{"compound": "rhombohedral Hf₈C₅N₃", "space_group": "R3̄m", "system": "neutral point defect V_C (site 1 of 3), 32-site supercell, all Δμ = 0 relative to the elemental phases", "method": "PET-OMAD-S (machine-learned potential)", "defect formation enthalpy ΔHf [eV]": 2.0}
{"compound": "tetragonal GaPtCoTi", "space_group": "I4̄m2", "system": "(1 0 0) face, 9.6-Å-thick slab", "method": "SCAN+rVV10", "WF [eV]": 4.5}
{"compound": "tetragonal IrCo₇Ti₈", "space_group": "I4/mmm", "method": "r2SCAN", "volume per atom [Å3/atom]": 14}
{"compound": "orthorhombic ReMoNb₂Se₈", "space_group": "Pmm2", "system": "neutral point defect Re_Nb (site 2 of 2), cell size N_atoms = 24", "method": "r2SCAN+rVV10", "density of states N(E) averaged over approximately EF ± 0.4 eV [states/eV per atom]": 0.329}
{"compound": "monoclinic Ti₃Ca₂O₈", "space_group": "C2/m", "system": "(1 1 0) face, 15.7-Å-thick slab", "method": "vdW-DF-C09", "remark": "doubtful: it includes the strain energy of another functional's geometry", "γ_surf [J/m²]": 1.1}
{"compound": "tetragonal MoZrO₄", "space_group": "I4₁/amd", "system": "vanadium-on-zirconium substitution, 1 out of 4", "method": "r2SCAN", "lattice constant a [Å]": 4.967, "c-axis length [Å]": 9.927, "average nearest-neighbor distance at the 8-coordinate dopant site [Å]": 2.131, "change in average atomic volume [%]": -2.684}
{"compound": "VZn7", "space_group": "Fm-3m", "method": "r2SCAN", "lattice constant a [Å]": 7.640}
{"compound": "hexagonal AlCoPu", "space_group": "P6̄2m", "system": "point defect W_Pu, 1 out of 9", "method": "rMS-RPBEl", "remark": "doubtful", "density of states N(E) averaged over approximately EF ± 0.4 eV [states/eV per atom]": 1.809, "spin polarisation near the Fermi level [%]": 64.56, "net spin magnetisation per cell [μB]": 34.08, "highest spin magnetic moment among all atomic sites [μB]": 5.033}